According to HISS, interstitial O2 in an amorphous In–Ga–Zn oxide with atomic ratio In:Ga:Zn = 3:1:2 (remark: a learned potential made the glass; not checked against measurements, and a related check on crystals missed) has a standard deviation over sites beside voids of the effective correlation energy U of 0.63 eV.